compound & symmetry & system & method & remark & result \\
\hline
the gas-phase dissociation WF5(NiPr2)⁺ → WF5⁺ + NiPr2 & - & - & ωB97M-V//ωB97X-D3(BJ) & not checked against measurements; the ion is at best metastable & ΔE$_{diss}$(0 K) 3.21 eV \\
amorphous SiO$_{2}$ with a surface F coverage of 4.1 nm⁻² & - & etch step (*O)SiF3 + *Si-F → *O-*Si + SiF4(g) (SiF4 leaving, with a neighbour's F; once the site has reacted with 2 HF), reaction site: Si, initial bonds to F: 1.56, 1.57 and 1.57 Å, to O: 1.60 Å, bond broken: 1.60 Å, cell area: 1.45 nm² & HSE06-D3(BJ)//r²SCAN+rVV10 & one edge is a state of the slab's back; one patch of a glass that a learned potential made; one site of one small amorphous model; the surface is metastable, as it has a lower form & lowest unoccupied energy level of the slab relative to vacuum after the reaction step and removal of any gaseous product -2.19 eV \\
the aqueous conversion of [Y(C6H4O2)2(H2O)4]⁻ (square antiprismatic, singlet, ligand bound by 4 phenolic O) to [Y(C6H4O2)2(H2O)5]⁻ (dodecahedral, singlet, ligand bound by 3 phenolic O) & - & balanced by liquid water; ligand, in any protonation state: catecholate & LC-ωPBE-D3(BJ)/SMD//B3LYP-D4 with no outer waters & not checked against measurements & standard Gibbs energy difference (products − reactants) at 25 °C 17.7 kJ/mol \\
Pt(111) (clean surface) & - & O atom (bonded to H, and to 2 Pt of the surface) of intact adsorbed OH, adsorbed at a surface density of 0.94 × 10¹⁴ per cm² & r²SCAN+rVV10 & - & O-H bond distance 0.97 angstrom; adsorbate–surface O–Pt bond length 2.13 angstrom; height along the surface normal, measured from the adsorbate-free slab's topmost heavy atom 1.6 angstrom \\
h-BN & - & Mg atom occupying a B lattice site adjacent to a Mg atom occupying a B lattice site, at the measured lattice, charge -1, spin 1/2, about C1 symmetry, nucleus: Mg with 4 N at 1.92 to 2.27 Å, part of the defect, 1.92 Å from the atom with the most spin & DD-PBE0 on HSE06 geometries & this charge is never the stable one; the isotropic part lacks core polarization & A$_{iso}$(²⁵Mg) 1.71 MHz; axial component b of the ²⁵Mg hyperfine tensor (A$_{∥}$ = A$_{iso}$ + 2b) -1.62 MHz \\
Al4Sb3As & P-43m & Fe on Al's site, an ordered alloy & DD-RSH-CAM & this method missed its lab check on levels & ZPL energy for electron capture by the 0 charge state 1.25 eV; Franck–Condon relaxation energy on electron trapping by the 0 charge state 0.10 eV; free-to-bound emission peak (radiative electron capture, initial q = 0) 1.15 eV; PL band width W(300 K) for electron capture by the 0 state 0.17 eV \\
N adsorbed on free-standing monolayer 1T-HfSe$_{2}$ & - & - & r²SCAN+rVV10 & the same atoms are lower as another defect; not checked against measurements & binding energy of the free neutral atom to the sheet (positive if bound) 1.66 eV \\
diffusion of the pair of substitutional Al and a vacancy on Si sites along the coincidence interface of tetragonal WSi2(110) with Ti-terminated TiN(111) & - & matched at 4:9 surface cells, rotated by 0.2°, TiN strained by 1.2% and 0.4% & DFT-r2SCAN & this method missed its lab check; an idealized interface & E$_{m}$ along [$\bar{1}$11] 2.12 eV; E$_{m}$ (in-plane, ⊥ [$\bar{1}$11]) 2.12 eV; excess migration barrier over bulk for the easiest direction 1.45 eV; migration barrier in the easiest direction minus the bulk's, plus the segregation energy 0.98 eV \\
monoclinic ZrO2 & P21/c & Pd on Zr's site, charge +2, spin 1, about C1 symmetry, nucleus: Zr with 7 O at 2.03 to 2.33 Å, 2.33 Å from the atom with the most spin & r²SCAN on HSE06 geometries & hardly checked against measurements for such a metal; a lower, rearranged state exists; the isotropic part lacks core polarization; in a test radical the isotropic part was over 25% off the all-electron value & Zr-91 spin-dipolar hyperfine constant A$_{dip}$ (A∥ = A$_{iso}$ + 2A_dip) -0.47 MHz \\
RuH(PF$_{3}$)$_{2}$* → RuH(PF$_{3}$)* + PF$_{3}$* step on a mixed Ru/Si-terminated CsCl-type RuSi(110) slab carrying 12.3 extra Si atoms per nm² & - & surface cell area 0.97 nm² & r²SCAN+rVV10//rev-vdW-DF2 & the same calculation in rev-vdW-DF2 missed its lab check on clean surfaces' barriers; the surface itself rearranges & forward barrier E$_{a}$,fwd, referenced to the adsorbed reactant 1.24 eV; reverse activation barrier from the separately adsorbed products 0.95 eV; transition-state energy relative to that on the clean surface, both referenced to the gas phase -0.53 eV \\
β-Si3N4(0001) with 6.0 NH2 and 6.0 NH per nm² & - & reaction N-H* + Sb(NMe2)3 → N-Sb(NMe2)2* + HNMe2 (first ligand exchange), 1.50 nm² cell & transition-state theory on rev-vdW-DF2//r²SCAN+rVV10 & r2SCAN+rVV10 missed its lab check on barriers & log10(k/s⁻¹) from the adsorbed state at 100 °C 2.6; log10(k/s⁻¹) from the adsorbed state at 200 °C 4.6; log10(k/s⁻¹) from the adsorbed state at 300 °C 5.9; log10(k/s⁻¹) from the adsorbed state at 400 °C 6.9 \\
gas-phase dissociative ionization e⁻ + GaCl(NMe2)2 → GaCl(NMe2) + NMe2⁺ (rearranged) + 2 e⁻ & - & - & ωB97M-V//ωB97X-D3(BJ) & not checked against measurements & thermodynamic threshold (T = 0 K) 8.86 eV \\
Si dangling bond (backed by two N and one O) with added O near the interface of Si4O5N2 on Si(001) & - & 4.1 Å from interface 1 on the amorphous Si$_{4}$O$_{5}$N$_{2}$ side & TASK & one site in one model; shallow levels aren't counted; a lower structure may be missing; the passivant also bonds to other atoms; its rebonding leaves an atom further out short of a bond & preferred charge state for a Fermi level at the Si valence-band edge 0.00 e; defect charge state with the Fermi level at the Si conduction band edge -1 e \\
amorphous InGaZnO$_{4}$ with a surface OH density of 6.9 nm⁻² & - & band of the antisymmetric deformation of CH3 bonded to C (6 modes per cell) at the reacting site after the step O-H* + Si(OEt)4 → O-Si(OEt)3* + EtOH, cell area 1.2 nm² & rev-vdW-DF2 & such values missed their lab check in r2SCAN+rVV10; one small patch, and a learned potential made the glass; the product may have lower forms & mean harmonic wavenumber weighted by IR intensity 1432 cm-1 \\
bare (0001) surface of α-Al$_{2}$O$_{3}$ & - & band of the antisymmetric C-H stretch of CH3 bonded to Si (mixed with the antisymmetric C-H stretch of CH3 bonded to N; 4 modes per cell) at the reacting site after the step SiMe2(NMe2)2 → SiMe2(NMe2)* + NMe2*, cell area 1.4 nm² & rev-vdW-DF2 & other bonds also changed, which the equation doesn't show; the product may have lower forms & average length of the stretching bonds 1.103 angstrom \\
reaction Co(acac)2* → Co(acac)* + acac* on Si-terminated CoSi2(111) precovered with 8.1 H per nm² & - & 1.49 nm² cell, acac: acetylacetonate & RPBE//rev-vdW-DF2 & the layer has a lower arrangement that the search missed; DFT didn't follow the whole path & energy of the activated complex relative to the reactant in the gas phase 1.20 eV; transition-state energy relative to that on the clean surface, both referenced to the gas phase 0.17 eV \\